Calculated properties

(100)-oriented U₂Ir₂Sn surface (space group P4/mbm, #127), 7.6 Å film | GGA-PBEsol | total magnetic moment per atom: 0.65 μ_B/atom